DFT results

When an O vacancy with added H near the interface of monoclinic HfO2(001) on amorphous SiO2 (0.2 Å into the monoclinic HfO2 from interface 1) is calculated with HSE06 (remark: one site in one model; a metastable level; the defect moves or rebonds away from this site; includes a wider rearrangement of the stack; its depth differs with its charge; this method missed its lab check), the thermodynamic transition level ε(+1/0) referenced to the valence band maximum of monoclinic HfO<sub>2</sub> is 5.21 eV and the thermodynamic transition level ε(0/-1) referenced to the valence band maximum of monoclinic HfO<sub>2</sub> is 3.88 eV.